Task: estimate the rMS-RPBEl result for ordered MnFe2Sn0.5Si0.5 in #123 (1 + 1 superlattice) (remark: doubtful: it includes the strain energy of another functional's geometry).
Answer: formation energy -0.1 eV/atom

Q: What does rSCAN give for Bi1 Ga1 Se1 in #12 (remark: doubtful: it includes the strain energy of another functional's geometry)?
A: The formation energy is -0.4 eV/atom.